Computed values

Task: estimate the harmonic transition-state theory on rev-vdW-DF2 result for the reaction AlH(CH3CH(CH3)O)* → AlH* + CH3CH(CH3)O* on Al-terminated γ-TiAl(110) (remark: this method missed its lab check on barriers).
Answer: log10 of the forward rate constant in s⁻¹ at 200 °C 7.0, log10 of the forward rate constant in s⁻¹ at 300 °C 7.9, log10 of the forward rate constant in s⁻¹ at 400 °C 8.6 and log₁₀(k_−1/s⁻¹), reverse step, per site with θ = 1 for each reacting adsorbate, T = 300 °C 9.4

Task: estimate the harmonic transition-state theory on optB88-vdW//rev-vdW-DF2 result for the reaction Ru(cod)* → Ru(cyclo[CCH2CH2CHCHCH2CH2CH])* + H* on Ru(0001) (cod: 1,5-cyclooctadiene) (remark: the same calculation in rev-vdW-DF2 missed its lab check on barriers).
Answer: log10 of the forward rate constant in s⁻¹ at 200 °C 10.6, log10 of the forward rate constant in s⁻¹ at 300 °C 11.0, log10 of the forward rate constant in s⁻¹ at 400 °C 11.2 and log₁₀(k_−1/s⁻¹), reverse step, per site with θ = 1 for each reacting adsorbate, T = 300 °C 7.3

Q: What does harmonic transition-state theory on optB88-vdW//rev-vdW-DF2 give for the reaction cyclo[C(CHC)CCHCHCH]* → cyclo[C(CHC)CCCHCH]* + H* on Rh(211) (remark: the same calculation in rev-vdW-DF2 missed its lab check on barriers)?
A: The log10 of the forward rate constant in s⁻¹ at 200 °C is 6.5, the log10 of the forward rate constant in s⁻¹ at 300 °C is 7.7, the log10 of the forward rate constant in s⁻¹ at 400 °C is 8.5 and the log₁₀(k_−1/s⁻¹), reverse step, per site with θ = 1 for each reacting adsorbate, T = 300 °C is 7.8.

Task: estimate the harmonic transition-state theory on RPBE//rev-vdW-DF2 result for MoOCl₄_ads + SiH₃_ads → MoOCl₃_ads + SiH₃Cl_ads over Mo(321) (remark: only an estimate, as no saddle converged; further bonds break past the saddle).
Answer: base-10 logarithm of the per-site forward rate constant in s⁻¹ at 200 °C and unit coverages 4.9, base-10 logarithm of the per-site forward rate constant in s⁻¹ at 300 °C and unit coverages 6.3, base-10 logarithm of the per-site forward rate constant in s⁻¹ at 400 °C and unit coverages 7.3 and log₁₀(k_−1/s⁻¹), reverse step, per site with θ = 1 for each reacting adsorbate, T = 300 °C 6.8

Task: estimate the harmonic transition-state theory on r²SCAN+rVV10//rev-vdW-DF2 result for the reaction CCCCC* → CCCC* + C* on Al/Sc-terminated Al3Sc(111) (remark: the same calculation in rev-vdW-DF2 missed its lab check on barriers).
Answer: log10 of the forward rate constant in s⁻¹ at 200 °C -2.6, log10 of the forward rate constant in s⁻¹ at 300 °C 0.2 and log10 of the forward rate constant in s⁻¹ at 400 °C 2.1

Q: What does harmonic transition-state theory on optB88-vdW//rev-vdW-DF2 give for the loss of one F atom from adsorbed PF₃ to the Ir(111) surface, leaving PF₂* and F* (remark: the same calculation in rev-vdW-DF2 missed its lab check on barriers)?
A: The log10 of the forward rate constant in s⁻¹ at 200 °C is -1.9, the log10 of the forward rate constant in s⁻¹ at 300 °C is 0.7, the log10 of the forward rate constant in s⁻¹ at 400 °C is 2.4, the log₁₀(k_−1/s⁻¹), reverse step, per site with θ = 1 for each reacting adsorbate, T = 300 °C is 5.9 and the log10 of the reactive sticking probability at 300 °C is -0.2.

Task: estimate the harmonic transition-state theory on r²SCAN+rVV10//rev-vdW-DF2 result for MoO(NH₂)Cl₂* + H* → MoO(NH₂)Cl* + HCl* on the Mo/N-terminated β-Mo₂N(001) surface (remark: the same calculation in rev-vdW-DF2 missed its lab check on barriers; the program warned about an electronic state; only an estimate, as no saddle converged).
Answer: base-10 logarithm of the per-site forward rate constant in s⁻¹ at 200 °C and unit coverages -15.4, base-10 logarithm of the per-site forward rate constant in s⁻¹ at 300 °C and unit coverages -10.1, base-10 logarithm of the per-site forward rate constant in s⁻¹ at 400 °C and unit coverages -6.4 and log₁₀(k_−1/s⁻¹), reverse step, per site with θ = 1 for each reacting adsorbate, T = 300 °C 8.6

Task: estimate the harmonic transition-state theory on RPBE//rev-vdW-DF2 result for the dissociation of CH₃NH₂* into CH₃NH* and H* on the Si-terminated TiSi(210) surface (lattice parameters b < c < a).
Answer: log10 of the forward rate constant in s⁻¹ at 200 °C 1.3, log10 of the forward rate constant in s⁻¹ at 300 °C 3.3, log10 of the forward rate constant in s⁻¹ at 400 °C 4.7, log₁₀(k_−1/s⁻¹), reverse step, per site with θ = 1 for each reacting adsorbate, T = 300 °C 6.8 and log10 of the reactive sticking probability at 300 °C -7.0

Q: What does harmonic transition-state theory on RPBE//rev-vdW-DF2 give for the reaction Ti(N(CH3)2)(Cp)* → Ti(Cp)* + N(CH3)2* on Si-terminated C49-TiSi2(021) (axes a < c < b) (remark: no saddle was found on the path)?
A: The log10 of the forward rate constant in s⁻¹ at 200 °C is 13.0, the log10 of the forward rate constant in s⁻¹ at 300 °C is 13.1, the log10 of the forward rate constant in s⁻¹ at 400 °C is 13.1 and the log₁₀(k_−1/s⁻¹), reverse step, per site with θ = 1 for each reacting adsorbate, T = 300 °C is 4.3.

Q: What does harmonic transition-state theory on RPBE//rev-vdW-DF2 give for the reaction SiBrI3* → SiBrI2* + I* on Si-terminated tetragonal WSi2(112) (remark: an adsorbate has partly split)?
A: The log10 of the forward rate constant in s⁻¹ at 200 °C is 11.6, the log10 of the forward rate constant in s⁻¹ at 300 °C is 11.6 and the log10 of the forward rate constant in s⁻¹ at 400 °C is 11.7.

Task: estimate the harmonic transition-state theory on optB88-vdW//rev-vdW-DF2 result for fluorine loss from adsorbed SiCl₂F (SiCl₂F* → SiCl₂* + F*) on the Ni/Si-terminated NiSi(010) slab with bulk axes b < a < c (remark: the same calculation in rev-vdW-DF2 missed its lab check on barriers).
Answer: log10 of the forward rate constant in s⁻¹ at 200 °C 8.0, log10 of the forward rate constant in s⁻¹ at 300 °C 8.8, log10 of the forward rate constant in s⁻¹ at 400 °C 9.4 and log₁₀(k_−1/s⁻¹), reverse step, per site with θ = 1 for each reacting adsorbate, T = 300 °C 4.1

Q: What does harmonic transition-state theory on optB88-vdW//rev-vdW-DF2 give for the reaction C6H6* → cyclo[CCHCHCHCHCH]* + H* on Ru/Si-terminated CsCl-type RuSi(110) (remark: the same calculation in rev-vdW-DF2 missed its lab check on barriers; the barrier may be too low, as DFT didn't follow the whole path)?
A: The log10 of the forward rate constant in s⁻¹ at 200 °C is 3.4, the log10 of the forward rate constant in s⁻¹ at 300 °C is 5.2, the log10 of the forward rate constant in s⁻¹ at 400 °C is 6.5, the log₁₀(k_−1/s⁻¹), reverse step, per site with θ = 1 for each reacting adsorbate, T = 300 °C is 6.7 and the log10 of the reactive sticking probability at 300 °C is -6.2.